{"formula": "Ti2Se3", "sg": "R-3c", "xc": "MACE-MPA-0 (machine-learned potential)", "shear modulus (Hill average) [GPa]": 32.66, "Young's modulus (Hill average) [GPa]": 84.71, "elastic constant C11 [GPa]": 101.4, "elastic constant C12 [GPa]": 47.85, "elastic constant C13 [GPa]": 51.93, "elastic constant C33 [GPa]": 123.0}
{"formula": "ordered Si4Sn1.5Ge1.5C", "sg": "C2", "xc": "PET-OMAD-S (machine-learned potential)", "shear modulus (Hill average) [GPa]": 44.58, "Young's modulus (Hill average) [GPa]": 113.1, "highest zone-centre vibration of the computed cell [cm⁻¹]": 697.1, "energy of mixing from Si4CGe3 and Si4CSn3 in the Pmm2 structure [meV/atom]": 20.02, "Poisson's ratio (Hill average)": 0.269, "longitudinal speed of sound in a polycrystal [km/s]": 5.686}
{"formula": "RuNiPt4", "sg": "Amm2", "xc": "SevenNet-0 (machine-learned potential)", "shear modulus (Hill average) [GPa]": 54.84, "Young's modulus (Hill average) [GPa]": 152.6, "highest zone-centre vibration of the computed cell [cm⁻¹]": 182.2, "energy of mixing from RuNi5 and RuPt5 in the Amm2 structure [meV/atom]": -16.26, "Poisson's ratio (Hill average)": 0.391, "longitudinal speed of sound in a polycrystal [km/s]": 4.149}
{"formula": "ScRhAs", "sg": "P-62m", "xc": "MACE-MPA-0 (machine-learned potential)", "shear modulus (Hill average) [GPa]": 61.60, "Young's modulus (Hill average) [GPa]": 162.6, "elastic constant C11 [GPa]": 234.5, "elastic constant C12 [GPa]": 110.1, "elastic constant C13 [GPa]": 115.6, "elastic constant C33 [GPa]": 201.5}
{"formula": "Al4SbP3", "sg": "P-43m", "xc": "DFT (PBEsol)", "shear modulus (Hill average) [GPa]": 40.04, "Young's modulus (Hill average) [GPa]": 102.2, "energy of mixing from AlP and AlSb in the F-43m structure [meV/atom]": 59.32, "Poisson's ratio (Hill average)": 0.276, "Vickers hardness (empirical estimate) [GPa]": 6.045, "longitudinal speed of sound in a polycrystal [km/s]": 6.585}
{"formula": "Ni2AgCu5", "sg": "Pmm2", "xc": "SevenNet-0 (machine-learned potential)", "shear modulus (Hill average) [GPa]": 37.50, "Young's modulus (Hill average) [GPa]": 103.4, "Poisson's ratio (Hill average)": 0.379, "longitudinal speed of sound in a polycrystal [km/s]": 4.590, "transverse speed of sound in a polycrystal [km/s]": 2.026, "elastic Debye temperature [K]": 294.7}
{"formula": "V3B3C", "sg": "Cmcm", "xc": "PET-OMat-S (machine-learned potential)", "shear modulus (Hill average) [GPa]": 200.8, "Young's modulus (Hill average) [GPa]": 481.9, "Poisson's ratio (Hill average)": 0.200, "longitudinal speed of sound in a polycrystal [km/s]": 9.929, "transverse speed of sound in a polycrystal [km/s]": 6.083, "elastic Debye temperature [K]": 975.0}
{"formula": "Ni3AgSn2Bi", "sg": "Cm", "xc": "PET-OMat-S (machine-learned potential)", "shear modulus (Hill average) [GPa]": 30.73, "Young's modulus (Hill average) [GPa]": 83.24, "Poisson's ratio (Hill average)": 0.354, "longitudinal speed of sound in a polycrystal [km/s]": 3.796, "transverse speed of sound in a polycrystal [km/s]": 1.803, "elastic Debye temperature [K]": 229.0}
{"formula": "Ca2RuSi2", "sg": "C2/m", "xc": "PET-MAD-S 1.6 (machine-learned potential)", "shear modulus (Hill average) [GPa]": 40.62, "Young's modulus (Hill average) [GPa]": 97.08, "Poisson's ratio (Hill average)": 0.195, "longitudinal speed of sound in a polycrystal [km/s]": 5.325, "transverse speed of sound in a polycrystal [km/s]": 3.278, "elastic Debye temperature [K]": 391.2}
{"formula": "HfSe2I2", "sg": "P-1", "xc": "PET-OMat-S+D3(BJ) (machine-learned potential)", "shear modulus (Hill average) [GPa]": 12.55, "Young's modulus (Hill average) [GPa]": 31.24, "highest zone-centre vibration of the computed cell [cm⁻¹]": 302.9, "Poisson's ratio (Hill average)": 0.245}
{"formula": "SrIn2O4", "sg": "Fd-3m", "xc": "MACE-MPA-0 (machine-learned potential)", "shear modulus (Hill average) [GPa]": 30.89, "Young's modulus (Hill average) [GPa]": 84.76, "elastic constant C11 [GPa]": 129.7, "elastic constant C12 [GPa]": 100.8, "elastic constant C44 [GPa]": 51.03, "Poisson's ratio (Hill average)": 0.372}
{"formula": "MgGaAlSeS2Te", "sg": "P1", "xc": "DFT (r2SCAN)", "shear modulus (Hill average) [GPa]": 21.47, "Young's modulus (Hill average) [GPa]": 54.66, "energy of mixing from MgGaAlSe3Te and MgGaAlS3Te in the P1 structure [meV/atom]": 2.078, "Poisson's ratio (Hill average)": 0.273, "longitudinal speed of sound in a polycrystal [km/s]": 4.343, "transverse speed of sound in a polycrystal [km/s]": 2.428}
{"formula": "In3Se3S", "sg": "R-3m", "xc": "PET-MAD-S 1.6 (machine-learned potential)", "shear modulus (Hill average) [GPa]": 15.08, "Young's modulus (Hill average) [GPa]": 41.45, "highest zone-centre vibration of the computed cell [cm⁻¹]": 253.6, "energy of mixing from In3S4 and In3Se4 in the Fd-3m structure [meV/atom]": 6.403, "Poisson's ratio (Hill average)": 0.374, "longitudinal speed of sound in a polycrystal [km/s]": 3.713}
{"formula": "RbLuPo2", "sg": "R-3m", "xc": "DFT (r2SCAN)", "shear modulus (Hill average) [GPa]": 17.06, "Young's modulus (Hill average) [GPa]": 42.37, "elastic constant C11 [GPa]": 52.88, "elastic constant C12 [GPa]": 14.39, "elastic constant C13 [GPa]": 16.34, "elastic constant C33 [GPa]": 46.70}
{"formula": "Rh8Ni", "sg": "I4/mmm", "xc": "MACE-MPA-0 (machine-learned potential)", "shear modulus (Hill average) [GPa]": 133.1, "Young's modulus (Hill average) [GPa]": 344.4, "elastic constant C11 [GPa]": 472.5, "elastic constant C12 [GPa]": 144.5, "elastic constant C13 [GPa]": 213.9, "elastic constant C33 [GPa]": 409.0}
{"formula": "Ag4SnSiS2Te4", "sg": "Cm", "xc": "PET-OMAD-S (machine-learned potential)", "shear modulus (Hill average) [GPa]": 11.39, "Young's modulus (Hill average) [GPa]": 31.45, "highest zone-centre vibration of the computed cell [cm⁻¹]": 419.3, "energy of mixing from Ag2SnSTe2 and Ag2SiSTe2 in the Cmc21 structure [meV/atom]": -4.429, "Poisson's ratio (Hill average)": 0.380, "longitudinal speed of sound in a polycrystal [km/s]": 3.182}
{"formula": "Cu4PtAg4", "sg": "I4/mmm", "xc": "MACE-MPA-0 (machine-learned potential)", "shear modulus (Hill average) [GPa]": 33.11, "Young's modulus (Hill average) [GPa]": 90.01, "elastic constant C11 [GPa]": 159.0, "elastic constant C12 [GPa]": 72.14, "elastic constant C13 [GPa]": 95.87, "elastic constant C33 [GPa]": 117.4}
{"formula": "Ba3Sr2CaPd3Ag3", "sg": "C2", "xc": "PET-OMat-S (machine-learned potential)", "shear modulus (Hill average) [GPa]": 13.86, "Young's modulus (Hill average) [GPa]": 35.79, "highest zone-centre vibration of the computed cell [cm⁻¹]": 150.8, "energy of mixing from BaSrPdAg and BaCaPdAg in the Amm2 structure [meV/atom]": 1.143, "Poisson's ratio (Hill average)": 0.291, "longitudinal speed of sound in a polycrystal [km/s]": 2.899}
{"formula": "Nb12SeS3", "sg": "Fm-3", "xc": "SevenNet-l3i5 (machine-learned potential)", "shear modulus (Hill average) [GPa]": 51.75, "Young's modulus (Hill average) [GPa]": 142.4, "highest zone-centre vibration of the computed cell [cm⁻¹]": 240.1, "Poisson's ratio (Hill average)": 0.376, "longitudinal speed of sound in a polycrystal [km/s]": 5.681, "transverse speed of sound in a polycrystal [km/s]": 2.534}
{"formula": "HfSnS4", "sg": "Pmc21", "xc": "PET-OMAD-S+D3(BJ) (machine-learned potential)", "shear modulus (Hill average) [GPa]": 27.28, "Young's modulus (Hill average) [GPa]": 68.36, "Poisson's ratio (Hill average)": 0.253}
{"formula": "Sr2CN2F2", "sg": "P-3m1", "xc": "SevenNet-l3i5+D3(BJ) (machine-learned potential)", "shear modulus (Hill average) [GPa]": 19.14, "Young's modulus (Hill average) [GPa]": 51.37, "elastic constant C11 [GPa]": 85.34, "elastic constant C12 [GPa]": 34.05, "elastic constant C13 [GPa]": 37.83, "elastic constant C33 [GPa]": 99.25}
{"formula": "ordered Mg0.5Zn0.375Cd0.125S", "sg": "P1", "xc": "PET-OMat-S (machine-learned potential)", "shear modulus (Hill average) [GPa]": 22.67, "Young's modulus (Hill average) [GPa]": 60.29, "highest zone-centre vibration of the computed cell [cm⁻¹]": 349.5, "energy of mixing from MgCdS2 and MgZnS2 in the Cm structure [meV/atom]": 2.535, "Poisson's ratio (Hill average)": 0.330, "longitudinal speed of sound in a polycrystal [km/s]": 5.390}
{"formula": "PdNiAu6", "sg": "I4/mmm", "xc": "EAM (force field)", "shear modulus (Hill average) [GPa]": 33.76, "Young's modulus (Hill average) [GPa]": 94.94, "elastic constant C11 [GPa]": 195.2, "elastic constant C12 [GPa]": 156.4, "elastic constant C13 [GPa]": 156.4, "elastic constant C33 [GPa]": 188.6}
{"formula": "HfZrTiNi4P4", "sg": "Pm", "xc": "SevenNet-0 (machine-learned potential)", "shear modulus (Hill average) [GPa]": 59.21, "Young's modulus (Hill average) [GPa]": 158.5, "highest zone-centre vibration of the computed cell [cm⁻¹]": 385.8, "Poisson's ratio (Hill average)": 0.338, "longitudinal speed of sound in a polycrystal [km/s]": 5.846, "transverse speed of sound in a polycrystal [km/s]": 2.889}
{"formula": "Mg6SSe5", "sg": "P31m", "xc": "SevenNet-0 (machine-learned potential)", "shear modulus (Hill average) [GPa]": 17.61, "Young's modulus (Hill average) [GPa]": 46.94, "elastic constant C11 [GPa]": 72.11, "elastic constant C12 [GPa]": 37.92, "elastic constant C13 [GPa]": 31.39, "elastic constant C33 [GPa]": 75.10}
{"formula": "NiCuAl", "sg": "I4mm", "xc": "MACE-MPA-0 (machine-learned potential)", "shear modulus (Hill average) [GPa]": 37.66, "Young's modulus (Hill average) [GPa]": 104.0, "elastic constant C11 [GPa]": 149.3, "elastic constant C12 [GPa]": 147.2, "elastic constant C13 [GPa]": 129.0, "elastic constant C33 [GPa]": 203.2}
{"formula": "IrCuO4", "sg": "I41md", "xc": "MACE-MPA-0 (machine-learned potential)", "shear modulus (Hill average) [GPa]": 32.56, "Young's modulus (Hill average) [GPa]": 91.98, "elastic constant C11 [GPa]": 314.7, "elastic constant C12 [GPa]": 67.30, "elastic constant C13 [GPa]": 131.2, "elastic constant C33 [GPa]": 291.4}
{"formula": "BaCaZn", "sg": "C2/m", "xc": "PET-MAD-S 1.6 (machine-learned potential)", "shear modulus (Hill average) [GPa]": 11.59, "Young's modulus (Hill average) [GPa]": 28.87, "Poisson's ratio (Hill average)": 0.246, "longitudinal speed of sound in a polycrystal [km/s]": 3.133, "transverse speed of sound in a polycrystal [km/s]": 1.818, "elastic Debye temperature [K]": 178.1}
{"formula": "Hf2CSi", "sg": "P63/mmc", "xc": "PET-OMat-S (machine-learned potential)", "shear modulus (Hill average) [GPa]": 97.78, "Young's modulus (Hill average) [GPa]": 244.2, "elastic constant C11 [GPa]": 260.2, "elastic constant C12 [GPa]": 98.33, "elastic constant C13 [GPa]": 108.1, "elastic constant C33 [GPa]": 315.8}
{"formula": "ordered Hf0.75Zr0.25Si2", "sg": "Cm", "xc": "PET-OMAD-S (machine-learned potential)", "shear modulus (Hill average) [GPa]": 91.45, "Young's modulus (Hill average) [GPa]": 222.5, "highest zone-centre vibration of the computed cell [cm⁻¹]": 437.8, "energy of mixing from HfSi2 and ZrSi2 in the Cmcm structure [meV/atom]": 0.134, "Poisson's ratio (Hill average)": 0.217, "longitudinal speed of sound in a polycrystal [km/s]": 5.861}
{"formula": "ordered Sc0.3In0.1Ga0.2Al0.4N", "sg": "C2", "xc": "PET-MAD-S 1.6 (machine-learned potential)", "shear modulus (Hill average) [GPa]": 80.54, "Young's modulus (Hill average) [GPa]": 209.5, "highest zone-centre vibration of the computed cell [cm⁻¹]": 781.8, "energy of mixing from In2GaAl2N5 and Sc2GaAl2N5 in the I-4m2 structure [meV/atom]": 0.108, "Poisson's ratio (Hill average)": 0.301, "longitudinal speed of sound in a polycrystal [km/s]": 8.080}
{"formula": "Ru2Ir2CuAl3", "sg": "R-3m", "xc": "PET-OMAD-S (machine-learned potential)", "shear modulus (Hill average) [GPa]": 103.2, "Young's modulus (Hill average) [GPa]": 267.8, "elastic constant C11 [GPa]": 380.7, "elastic constant C12 [GPa]": 151.2, "elastic constant C13 [GPa]": 130.0, "elastic constant C33 [GPa]": 395.5}